formula & case & theory & remark & result \\
\hline
non-crystalline Ta₂O₅ carrying 4.7 OH per nm² of surface & C atom (in C2H6AlO; bonded to 3 H and C) of the adsorbed product of the step O-AlEt2* + H2O → O-AlEt(OH)* + C2H6 (earlier: AlEt3 monomer binds at O-H and loses Et as C2H6), coverage 0.79 per nm² & HSE06 ΔSCF on r2SCAN+rVV10 geometries & not checked against measurements; one small patch, and a learned potential made the glass; the surface is metastable, as it has a lower form; the product may have lower forms & C 1s core-level shift with respect to C bound to 3 H and one C in gas-phase triethylaluminum -1.22 eV \\
bare Si(100), with buckled dimers (p(2×2)) & C atom (bonded to 3 H and C; one of 4 alike) of intact adsorbed Zr(NEtMe)4, coverage 0.42 per nm² & HSE06 ΔSCF on r2SCAN+rVV10 geometries & not checked against measurements; partly dissociated, with a bond stretched by over 18% & ΔBE(C 1s) relative to the C bonded to 3 H and C in gaseous tetrakis(ethylmethylamino)zirconium 0.15 eV \\
non-crystalline SiO₂ carrying 4.1 OH per nm² of surface & C atom (in C4H12NSi; bonded to 2 H, N and C; one of 2 alike) of the adsorbed product of the step O-H* + SiH2(NEt2)2 → O-SiH2(NEt2)* + HNEt2, coverage 0.69 per nm² & PBEsol ΔSCF on r2SCAN+rVV10 geometries & not checked against measurements; one small patch, and a learned potential made the glass; the surface is metastable, as it has a lower form; the product may have lower forms & C 1s core-electron binding-energy shift referenced to the C with 2 H, N and C neighbours in gas-phase bis(diethylamino)silane -0.08 eV \\
surface-fluorinated monoclinic HfO₂(001) bearing 7.6 bridging fluorine atoms per square nanometer & C atom (bonded to 3 H and C; C-C 1.53 Å) of intact adsorbed ZnEt2, coverage 0.95 per nm² & HSE06 ΔSCF on r2SCAN+rVV10 geometries & not checked against measurements; one of several forms of this termination; the surface is metastable, as it has a lower form & ΔE_B(C 1s) versus C bonded to 3 H and C in ZnEt2 vapour -0.27 eV \\
clean Ru(0001) & C atom (bonded to 2 H, N and C) of intact adsorbed (3-aminopropyl)triethoxysilane, coverage 0.63 per nm² & RPBE ΔSCF on r2SCAN+rVV10 geometries & not checked against measurements & core-level C 1s binding-energy shift (relative to C bonded to 2 H, N and C in gaseous APTES, after adding the adsorbate-free surface's work function) 0.20 eV \\
clean Mo(110) & C atom (in C2H6N; bonded to 3 H and N; one of 2 alike) of the adsorbed product of the step Hf(NMe2)4 → Hf(NMe2)3* + NMe2*, coverage 0.89 per nm² & RPBE ΔSCF on r2SCAN+rVV10 geometries & not checked against measurements; the product may have lower forms & core-level C 1s binding-energy shift (relative to C bonded to 3 H and N in gaseous Hf(NMe2)4, a mean over 8 such atoms, after adding the adsorbate-free surface's work function) -1.00 eV \\
Si₀.₅Ge₀.₅(100)-p(2×2) (clean, asymmetric-dimer model) & C atom (in C4H10AlO; bonded to H, O and 2 C) of reacted AlMe2(OiPr) (split into C4H10AlO (on Ge and Si) and CH3 (on Si)), coverage 0.82 per nm² & r2SCAN ΔSCF on r2SCAN+rVV10 geometries & not checked against measurements; one random arrangement of the alloy; other products may be lower; less sure, as electrons probably drifted into a level that the hole pulls down & C 1s XPS chemical shift vs. C bonded to H, O and 2 C in gaseous dimethylaluminium isopropoxide 0.28 eV; final-state shift ΔE_f of the C 1s level relative to C bonded to H, O and 2 C in gaseous Me2Al(O-i-Pr) -1.80 eV \\
gaseous acetic acid (AcOH) & C atom (bonded to 2 O and C), isolated molecule & CCSD(T) with a fixed core hole on r2SCAN+rVV10 geometries & - & C 1s chemical shift referenced to the carbon atom bonded to 4 H in the free CH₄ molecule 4.56 eV \\